hydroxylated m-HfO2(001) slab with 7.6 bridge-bonded OH per nm² of surface, Mo atom (in MoO2; bonded to 2 O, and to 3 O of the surface) of the adsorbed product of the step O-H* + O-MoO2Cl* → (O)2MoO2* + HCl (earlier: MoO2Cl2 binds at O-H and loses Cl as HCl), coverage 0.95 per nm² by PBEsol ΔSCF on r2SCAN+rVV10 geometries (remark: not checked against measurements; the product may have lower forms; less sure, as electrons probably drifted into a level that the hole pulls down; less sure for a transition metal in a compound) => core-level Mo 3d5/2 binding-energy shift (relative to Mo bonded to 2 O and 2 Cl in gaseous MoO2Cl2) -2.20 eV
bare Si(111), with adatoms and rest atoms (2×2), Mo atom (in ClMoO2; bonded to 2 O and Cl, and to Si of the surface) of reacted MoO2Cl2 (split into ClMoO2 (on Si) and Cl (on Si)), coverage 0.65 per nm² by HSE06 ΔSCF on r2SCAN+rVV10 geometries (remark: not checked against measurements; the real surface's full reconstruction is left out; other products may be lower; less sure, as electrons probably drifted into a level that the hole pulls down; about the mean of a spin-split line; less sure for a transition metal in a compound) => core-level Mo 3d5/2 binding-energy shift (relative to Mo bonded to 2 O and 2 Cl in gaseous MoO2Cl2) -6.27 eV
bare hexagonal La2O3(0001), Mo atom (bonded to 6 F, and to O of the surface) of intact adsorbed MoF6, coverage 0.83 per nm² by HSE06 ΔSCF on r2SCAN+rVV10 geometries (remark: not checked against measurements; partly dissociated, with a bond stretched by over 18%; at best metastable, as a reacted form is lower; a bond of the surface opens; a little less sure, as it converged slowly; less sure for a transition metal in a compound) => core-level Mo 3d5/2 binding-energy shift (relative to Mo bonded to 6 F in gaseous MoF6) -5.24 eV
Ir(111)-(2×2) with 0.25 ML of O in fcc sites, Mo atom (in Cl4Mo; bonded to 4 Cl, and to O and 2 Ir of the surface) of reacted MoCl5 (split into Cl4Mo (on Ir and O) and Cl (on Ir)), coverage 0.98 per nm² by PBEsol ΔSCF on r2SCAN+rVV10 geometries (remark: not checked against measurements; other products may be lower; less sure for a transition metal in a compound) => core-level Mo 3d5/2 binding-energy shift (relative to Mo bonded to 6 C in gaseous hexacarbonylmolybdenum, after adding the adsorbate-free surface's work function) 0.18 eV